Computed values

With PBEsol+U, we obtain for NdO2 in Fm-3m, No. 225 (at a pressure of 4 GPa) a calculated band gap of 0.00 eV.
Calculations on Pb2HfSnO6 in I4mm, No. 107 (with the lattice vectors of Pb2HfTiO6) with DFT (r2SCAN) yield a calculated band gap of 2.97 eV.
With WC, we obtain for ThMn12-type Be12Ti a calculated band gap of 0.00 eV.
Calculations on LiLaSn2O6 in I-42m, No. 121 with HSE06@PBE yield a calculated band gap of 3.44 eV.
With DFT (PBEsol), we obtain for Zr2Ti2VN5 in R3m, No. 160 a calculated band gap of 0.00 eV.
With rev-vdW-DF2, we obtain for SnGeS2 in Pmn2_1, No. 31 (with the lattice vectors of SnGeSe2) a calculated band gap of 1.18 eV.
Calculations on YSc2Ga3N6 in P3m1, No. 156 (with the lattice vectors of YSc2In3N6) with DFT (PBEsol) yield a calculated band gap of 0.87 eV.
With DFT (PBEsol), we obtain for ZrO2 in P4_2/nmc, No. 137 (uniaxial [110] strain of +2%) a calculated band gap of 3.79 eV. In experiments on unstrained ZrO2 (tetragonal, P42/nmc), the band gap is 5.8 eV.
Calculations on La2HfN2S2 in P-6m2 with DFT (r2SCAN) yield a calculated band gap of 0.43 eV.
With DFT (r2SCAN), we obtain for a sheet of TiSe2 (+3% biaxial strain in its plane) a calculated band gap of 0.15 eV.
Calculations on NaBaIn2GaP4 in P-42m, No. 111 (uniaxial [001] strain of -4.5%) with PBEsol+D3(BJ) yield a calculated band gap of 0.00 eV.
Calculations on ε-GaTe in P-6m2, No. 187 with PBE+D4 yield a calculated band gap of 0.19 eV. As measured, GaTe (C2/m) has a band gap of 1.66 eV (298 K).